Calculations on the (10-10) surface of TiMoN2 (space group P-3m1) (9.9 Å film) with GGA-PBE yield a mean distance to the nearest neighbour of 2.090 Å, a distance between the film's outermost nuclei of 8.698 Å and a shortest distance between two atoms of 1.975 Å.
Calculations on the (10-10) surface of Ti2CN (space group R-3m) (4.3 Å film) with GGA-PBEsol yield a mean distance to the nearest neighbour of 1.962 Å, a distance between the film's outermost nuclei of 3.904 Å and a shortest distance between two atoms of 1.846 Å.
Calculations on B1 MgO(001) (d_slab = 4.2 Å) with DFT-LDA yield a mean distance to the nearest neighbour of 2.082 Å, a distance between the film's outermost nuclei of 2.136 Å and a shortest distance between two atoms of 2.082 Å.
With GGA-PBEsol, we obtain for CuNiCo(100) (space group Imm2, No. 44) (d_slab = 3.7 Å) a mean distance to the nearest neighbour of 2.324 Å, a distance between the film's outermost nuclei of 2.451 Å and a shortest distance between two atoms of 2.123 Å.
Calculations on SiO2(010) (space group Pna2_1, No. 33) (d_slab = 7.1 Å) with GGA-PBE yield a mean distance to the nearest neighbour of 1.589 Å, a distance between the film's outermost nuclei of 6.140 Å and a shortest distance between two atoms of 1.523 Å.
Calculations on the (001) surface of NiB (space group Cmcm) (7.4 Å film) with GGA-PBEsol yield a mean distance to the nearest neighbour of 1.925 Å, a distance between the film's outermost nuclei of 5.841 Å and a shortest distance between two atoms of 1.784 Å.
With PBE+D3(BJ), we obtain for a two-dimensional crystal of CdI2-type HfSe2 (2-layer) a mean distance to the nearest neighbour of 2.672 Å, a height between the outermost atoms of 9.280 Å and a mean spacing of the layers of 6.106 Å.
Calculations on a two-dimensional crystal of CdCl2-type NiI2 (3-layer) with rev-vdW-DF2 (remark: not the ground state) yield a mean distance to the nearest neighbour of 2.721 Å, a height between the outermost atoms of 16.11 Å and a mean spacing of the layers of 6.539 Å.
With GGA-PBEsol, we obtain for AlB2N2P(100) (space group Imm2, No. 44) (d_slab = 5.1 Å) a mean distance to the nearest neighbour of 1.553 Å, a distance between the film's outermost nuclei of 7.186 Å and a shortest distance between two atoms of 1.328 Å.
With r²SCAN, we obtain for HfSnO4(110) (space group I4_1md, No. 109) (d_slab = 4.8 Å) a mean distance to the nearest neighbour of 1.971 Å, a distance between the film's outermost nuclei of 4.424 Å and a shortest distance between two atoms of 1.947 Å.
With GGA-PBE, we obtain for the (110) surface of rock-salt ZnO (space group Fm-3m) (9.2 Å film) a mean distance to the nearest neighbour of 2.063 Å, a distance between the film's outermost nuclei of 7.534 Å and a shortest distance between two atoms of 2.038 Å.
Calculations on a sheet of MnFeCl4 (space group C2/m) (1 layer) with rVV10 yield a mean distance to the nearest neighbour of 2.510 Å, a height between the outermost atoms of 2.817 Å, a lattice constant a of 3.613 Å and a lattice constant b of 6.328 Å.
Calculations on a two-dimensional crystal of PtSn2ZrSe8 (space group P2/m, No. 10) (2-layer) with r²SCAN+D3(BJ) yield a mean distance to the nearest neighbour of 2.581 Å, a height between the outermost atoms of 9.386 Å and a mean spacing of the layers of 6.218 Å.
With GGA-PBE, we obtain for AgHf2(100) (space group I4/mmm, No. 139) (d_slab = 8.0 Å) a mean distance to the nearest neighbour of 2.969 Å, a distance between the film's outermost nuclei of 6.253 Å and a shortest distance between two atoms of 2.934 Å.
With DFT-LDA, we obtain for NiCoSi4(11-20) (space group R-3m, No. 166) (d_slab = 5.6 Å) a mean distance to the nearest neighbour of 2.270 Å, a distance between the film's outermost nuclei of 3.800 Å and a shortest distance between two atoms of 2.249 Å.
Calculations on NbTiSi2(100) (space group Immm, No. 71) (d_slab = 3.6 Å) with GGA-PBE yield a mean distance to the nearest neighbour of 2.543 Å, a distance between the film's outermost nuclei of 1.924 Å and a shortest distance between two atoms of 2.534 Å.